Computed values

Crystal  Functional  Valence offset (film less substrate) [eV]  Conduction offset (film less substrate) [eV]
Cm AlGa3N4(010) [wurtzite (11-20)] on Cm ScAl3N4(010) [wurtzite (11-20)]  r2SCAN+rVV10 with HSE06 band edges  0.521  -0.786